Simulation summary

Within r2SCAN+rVV10, Eu$_2$TeI$_2$ (P$\bar{3}$m1, no. 164) is found to have a formation energy of -1.89 eV per atom.
Pa2Ru3Os2B4 (Fmmm) was studied in DFT (r2SCAN), where its formation energy equals -0.52 eV per atom.
PtO2 (Pbcn) was studied in r2SCAN+rVV10, where its formation energy equals -0.64 eV per atom. In the lab, PtO2 (phase not stated) shows a formation enthalpy of -133.3 kJ/mol, or -0.4605 eV/atom.
Tl3MnFeS4 (#5) was studied in DFT (r2SCAN), where its formation energy equals -0.65 eV per atom.
Within DFT-PBE, sodium niobate (NaNbO$_3$) (Pnma, no. 62) is found to have a formation energy of -2.50 eV per atom. In experiments on NaNbO3 (Pbcm), the formation enthalpy is -1315.9 kJ/mol (298 K).
Within DFT (r2SCAN), Ge$_3$As$_2$ (C2/m, no. 12) is found to have a formation energy of -0.03 eV per atom.
Within DFT-PBE, Be$_2$MgF$_6$ (C2, no. 5) is found to have a formation energy of -3.31 eV per atom.
ZnNi$_7$Ca$_2$B$_2$ (R$\bar{3}$m, no. 166) was studied in DFT (r2SCAN), where its formation energy equals -0.22 eV per atom.
Within vdW-DF3-opt2, PtPdTe$_3$ (R$\bar{3}$m, no. 166) is found to have a formation energy of -0.36 eV per atom.
Within r2SCAN+U+rVV10, Mn$_2$Rb$_3$F$_9$ (C2, no. 5) is found to have a formation energy of -2.95 eV per atom.
CrInSe$_2$ (P6$_3$/mmc, no. 194) was studied in DFT (r2SCAN), where its formation energy equals -0.65 eV per atom.
Within DFT (r2SCAN), CaPd2Al3 (P6/mmm) is found to have a formation energy of -0.81 eV per atom.
KB$_5$C (Pmc2$_1$, no. 26) was studied in DFT-PBE, where its formation energy equals -0.12 eV per atom.
Within r2SCAN+rVV10, NbCa$_2$N$_2$ (R3m, no. 160) is found to have a formation energy of -1.12 eV per atom.
Within r2SCAN+U, Co$_2$Ba$_2$O$_5$ (P2$_1$/c, no. 14) is found to have a formation energy of -2.03 eV per atom.
Within DFT (r2SCAN), Fe7Pt (Im-3m) is found to have a formation energy of -0.12 eV per atom.
Within DFT-PBE, WScC (P4/nmm, no. 129) is found to have a formation energy of 0.22 eV per atom.
CdNa$_2$O$_2$ (Pccn, no. 56) was studied in DFT (r2SCAN), where its formation energy equals -1.31 eV per atom.
calcium molybdate (CaMoO$_4$) (I4$_1$/amd, no. 141) was studied in DFT (r2SCAN), where its formation energy equals -2.71 eV per atom. When CaMoO4 (tetragonal, I41/a) is measured, the formation enthalpy is -1546 kJ/mol (298 K).
Within HSEsol, SnGaAgSe$_4$ (I$\bar{4}$, no. 82) is found to have a formation energy of -0.49 eV per atom.
Tl$_5$Sm$_3$ (Cmcm, no. 63) was studied in DFT-PBEsol, where its formation energy equals -0.44 eV per atom.
GaMn$_2$MgN (P4/mmm, no. 123) was studied in DFT (r2SCAN), where its formation energy equals -0.41 eV per atom.
Within r2SCAN+rVV10, In$_4$NaBr$_5$ (Cmcm, no. 63) is found to have a formation energy of -0.92 eV per atom.
lutetium oxybromide (LuOBr) (P2$_1$3, no. 198) was studied in HSEsol, where its formation energy equals -2.93 eV per atom.
PtRhLaGeSi (P4/nmm, no. 129) was studied in DFT (r2SCAN), where its formation energy equals -1.11 eV per atom.
KRbTe (P6$_3$/mmc, no. 194) was studied in r2SCAN+rVV10, where its formation energy equals -1.21 eV per atom.
Sn$_4$Mo$_4$Ta (I4/m, no. 87) was studied in DFT (r2SCAN), where its formation energy equals 0.13 eV per atom.
AuAgBr$_2$Cl$_2$ (P2$_1$/c, no. 14) was studied in rev-vdW-DF2, where its formation energy equals -0.31 eV per atom.
iron diantimonide (FeSb$_2$) (Pnnm, no. 58) was studied in DFT (r2SCAN), where its formation energy equals 0.07 eV per atom. When it is measured, the formation enthalpy is -15.1 kJ/mol (298 K).
Within DFT (r2SCAN), La2CrReO8 (P-1) is found to have a formation energy of -2.67 eV per atom.
Within DFT-PBE, AgNbSe2 (#194) is found to have a formation energy of -0.60 eV per atom.
Within r2SCANh, WV$_2$O$_8$ (C2, no. 5) is found to have a formation energy of -2.36 eV per atom.